Simulation summary

Compound; Space group; Case; Method; DOS within ~0.2 eV of E_F [states/eV per atom]
orthorhombic CuPbO₂; Cmmm, no. 65; keeping the CaCuO₂ lattice; hybrid DFT (HSE06); 0.218